Formula	System	Method	Remark	Result
single F-for-O substitution in an amorphous InGaZnO4 model obtained by cooling at 3 K ps⁻¹	½F2 and ½O2 reservoirs, electron chemical potential at the CBM, O site with Ga/Zn/In bonds of 1.82/1.91/2.07 Å in the defect-free cell	r²SCAN	a learned potential made the glass; not checked against measurements; one site in one model	formation energy (charge +1) -0.40 eV
CH2CCH adsorbate on Ru(0001)	-	optB88-vdW//rev-vdW-DF2	the same calculation in rev-vdW-DF2 missed its lab check	formation energy (against CH4(g) and H2(g)) 2.40 eV
TaCp2 adsorbed on Si-terminated TaSi2(10-12)	-	optB88-vdW//rev-vdW-DF2	the same calculation in rev-vdW-DF2 missed its lab check	formation energy (against Ta(s), CH4(g) and H2(g)) 9.89 eV
CCO adsorbed on Rh(111) already carrying 7.9 O adatoms per square nanometre	1.01 nm² of surface per periodic cell	RPBE//rev-vdW-DF2	the same calculation in rev-vdW-DF2 missed its lab check on clean surfaces; the layer rearranges into a higher form than its reference, and a lower one may exist; the search may have missed a lower arrangement of the layer	formation energy (against CH4(g), H2O(g) and H2(g)) 4.61 eV; change in adsorption energy from the clean surface (positive if weaker) 1.17 eV